Crystal, Symmetry, Case, Functional, Remark, Result, observed
HgMgSe₂(010), Pmn2₁, -, r²SCAN+rVV10, -, ionization energy 6.02 eV, -
AlAgTe₂, I4̄2d, -, r²SCAN with spin-orbit coupling, -, split-off energy of the valence edge in r2SCAN 0.637 eV; spin splitting at the valence edge in r2SCAN 24 meV; linear coefficient of the valence edge's spin splitting in r2SCAN 0.42 eV Å; share of Rashba's pattern in the valence edge's spins in r2SCAN 0.00 %; share of the valence edge's spins on one axis in r2SCAN 50 %, -
VTa₂C₂, R3̄m, -, PBEsol, -, theoretical band gap 0.00 eV, -
Ti3V3Ge5, C2/m, (110) surface, r2SCAN, -, surface energy 1.83 J/m2, -
Lu₇Y₈WO₃₂(21̄0), P1, -, r2SCAN, -, surface energy 1.01 J/m2, -
Sr16Ge15MoO48, Fm-3m, -, r²SCANh, the magnetic order is undecided, net moment 0.03 μB/atom, -
AlCdAgTe₃, C222₁, -, r²SCAN+rVV10, -, theoretical band gap 1.45 eV, -
orthorhombic TiLaO₃, -, -, r²SCAN+U, -, net moment 0.00 μB/atom, "TiLaO3 (phase not stated): saturation moment per atom = 0.0014 μB (4.2 K, weak ferromagnet)"
Ta₅ZrC₅(010), C2/m, -, RPBE, -, adsorption energy of O by RPBE -1.083 eV, -
Co₂Ge, Pnma, -, PBEsol, -, volume 11.1 Å³/atom, -
Mg2GeO4, Fd-3m, interstitial Ni, "r²SCAN, against HSE06's band edges", -, "defect's donor level, below the conduction-band bottom 2.19 eV; defect's acceptor level, above the valence-band top 4.81 eV; defect's deepest level, from the nearer band edge 2.19 eV", -
Al₈In₈Ag₁₆OSe₃₁, P1, -, r2SCAN, -, theoretical band gap 0.91 eV, -
Pb₄TeBr₆, Cm, -, HSE06, -, theoretical least direct gap 2.38 eV, -
Cd₇Si₈As₅P₁₂, P1, NM calculation, r²SCANh, -, volume 21.7 Å³/atom, -
BiRhCa(201), Pnma, -, r²SCAN+rVV10, -, surface energy 1.01 J/m2, -
PdCuO₂, P4₂/mmc, -, r2SCAN, -, theoretical band gap 0.85 eV, -